r²SCAN run on monoclinic intermetallic Cu6Sn5 in C2/c, η′-phase structure, axes b < c < a, β = 98°, in shear on (100) along [010], other stresses relaxed (remark: this method missed its lab check; earlier instabilities weren't tested) finished: theoretical strength in shear τth (first local maximum of the Cauchy stress) = 6.06 GPa